Simulation summary

Q: What does r2SCAN with HSE06 band edges give for Cr on Bi's site in Sr2Bi2O7 [Imma] (site 4b at 0 0 0.5, in equilibrium with the phases into which the crystal would decompose) (remark: further charges may be stable)?
A: The formation energy in the +1 charge state with the Fermi level at the valence band maximum is 0.91 eV and the formation energy in the 0 charge state with the Fermi level at the valence band maximum is 2.23 eV.

Q: What does DFT-r2SCAN give for a Ba2CaIrO6(111) slab [#225] (half a layer of Ca termination above Ba, from the bulk band edges)?
A: The VBM depth below vacuum is 2.7 eV.

Task: estimate the r2SCAN+rVV10 with HSE06 band edges result for interstitial Au in Na2AuSb [Cmcm].
Answer: donor level (+1/0) above Ev 0.66 eV and donor level (+1/0) below Ec 0.01 eV

Q: What does r2SCAN with HSE06 band edges give for a missing lead atom in laurionite-type Pb(OH)I?
A: The free-to-bound emission linewidth at 300 K (electron capture in charge state -1) is 0.56 eV.

Task: estimate the DFT-r2SCAN result for the (100) surface of Ge2ON2 [Cmc21] (ending in half a plane of O over Ge).
Answer: energy of occupied surface states above the valence band maximum 1.72 eV, offset of the empty surface band minimum below the bulk CBM 0.28 eV and tensile surface stress τ averaged over in-plane directions -1.4 N/m

Q: What does DFT-r2SCAN give for a Dy2Mo3Si4(010) slab [#14] (DyMo termination above Si)?
A: The vertical relaxation of surface molybdenum (negative towards the centre of the slab) is -0.26 Å and the vertical relaxation of surface dysprosium (negative towards the centre of the slab) is 0.07 Å.

Q: What does DFT-r2SCAN give for a random alloy of Sc0.233Ti0.767N [Fm-3m] (remark: Its Ti was calculated without spin, though such an ion may have a moment. In our three tests the state with spin was the lower, so these values may be a wrong state's)?
A: The E_f is -2.0 eV atom⁻¹.

Task: estimate the DFT-r2SCAN result for a self-trapped hole in Ti2O(PO4)2 [#2].
Answer: trapping energy E_trap 0.92 eV, level position above the VBM 2.23 eV and strain energy of the distorted lattice 1.31 eV

Task: estimate the r2SCAN with HSE06 band edges result for a missing oxygen atom in BaZnP2O7 [#2] (Wyckoff 2i, at 0.07 0.89 0.3 in direct coordinates).
Answer: zero-phonon line energy E_ZPL for capture of a hole by the defect with charge -1 6.18 eV, relaxation energy for hole capture in charge state -1 1.50 eV, average vibrational quantum for hole capture by a center of charge -1 58 meV, HR factor S, lower limit (h⁺ capture, charge state -1) 25.8, classical barrier for nonradiative hole capture in charge state -1 3.64 eV and vertical emission energy for radiative hole capture by the -1 state 4.68 eV

Task: estimate the DFT-r2SCAN result for the (010) face of gunningite (ZnSO4·H2O) (half a layer of Zn termination above 2 O, from the bulk band edges).
Answer: VBM depth below vacuum 8.3 eV

Task: estimate the DFT-HSE06 result for a paralstonite BaCa(CO3)2(11-22) slab (O termination above O, O and Ba3C2O4, from the bulk band edges).
Answer: VBM depth below vacuum 6.6 eV

Task: estimate the DFT-r2SCAN result for a Ba3InRu2O9(0001) slab [#194] (half a layer of In termination above 3 O, from the bulk band edges).
Answer: VBM depth below vacuum 4.9 eV

Task: estimate the DFT-r2SCAN result for Y on Al's site next to Y on Al's site in wurtzite AlN [P63mc].
Answer: donor level (+1/0) above Ev -0.17 eV and acceptor level (0/-1) above Ev 4.86 eV

Task: estimate the DFT-r2SCAN result for an Y5Ge4(110) slab [#64] (Y termination above Ge).
Answer: work function 3.8 eV

Q: What does DFT-HSE06 give for a sulfur–copper defect pair (S_O–Cu_i) in monoclinic HfO2 [#14] (remark: S_O–Cu_i(+7) may not be converged; the host may rearrange around S_O–Cu_i(+7); a level of S_O–Cu_i may be missing)?
A: The magnetic moment (q = +7) is 0 Bohr magnetons.

Task: estimate the PBE0 result for C on O's site next to N on O's site in beta-Ga2O3 [C2/m].
Answer: transition level (+3/+1) above Ev 2.80 eV and transition level (+1/-1) above Ev 3.09 eV

Q: What does DFT-HSE06 give for a missing barium atom in Ba4PtTi2O10 [#64] (8f site, fractional coordinates 0, 0.23, 0.1) (remark: further charges may be stable)?
A: The double acceptor level (-1/-2) above Ev is 0.73 eV and the double acceptor level (-1/-2) below Ec is 2.98 eV.

Q: What does DD-RSH-CAM give for antisite sulfur on the tellurium sublattice in Sn2TeS3 [#12] (remark: further charges may be stable)?
A: The transition level (+2/0) above Ev is 0.15 eV and the transition level (+2/0) below Ec is 1.08 eV.

Task: estimate the DFT-r2SCAN result for interstitial potassium diffusion in bixbyite Y2O3 [#206] (charge state +1).
Answer: barrier to long-range migration in three dimensions 1.57 eV

Q: What does DFT-r2SCAN give for a LiEu2IrO6(010) slab [#14] (O termination above O)?
A: The vertical relaxation of surface oxygen (negative towards the centre of the slab) is -0.15 Å.

Task: estimate the r2SCAN with HSE06 band edges result for the hydrogen interstitial in Ca2TiO4 [#62] (growth conditions giving the lowest defect formation energy).
Answer: formation energy in the +1 charge state with the Fermi level at the valence band maximum -1.92 eV, formation energy in the 0 charge state with the Fermi level at the valence band maximum 2.81 eV and formation energy in the -1 charge state with the Fermi level at the valence band maximum 5.75 eV

Q: What does r2SCAN with HSE06 band edges give for antisite silver on the lanthanum sublattice in La3AgO6 [#10] (Wyckoff position 2n (0.39, 0.5, 0.23), in equilibrium with the host's decomposition products) (remark: further charges may be stable)?
A: The formation energy in the 0 charge state with the Fermi level at the valence band maximum is 1.16 eV, the formation energy in the -1 charge state with the Fermi level at the valence band maximum is 3.23 eV and the formation energy in the -2 charge state with the Fermi level at the valence band maximum is 5.74 eV.

Q: What does DFT-r2SCAN give for a KSmP4O12(110) slab [#15] (O termination above Sm, from the bulk band edges) (remark: 4f levels left out)?
A: The VBM depth below vacuum is 7.6 eV.

Task: estimate the r2SCAN with HSE06 band edges result for a native phosphorus interstitial in chalcopyrite GaAlP2 (remark: further charges may be stable).
Answer: zero-phonon line energy E_ZPL for capture of a hole by the defect with charge -1 1.36 eV, relaxation energy for hole capture in charge state -1 0.24 eV, average vibrational quantum for hole capture by a center of charge -1 38 meV, HR factor S, lower limit (h⁺ capture, charge state -1) 6.2, classical barrier for nonradiative hole capture in charge state -1 1.32 eV and vertical emission energy for radiative hole capture by the -1 state 1.12 eV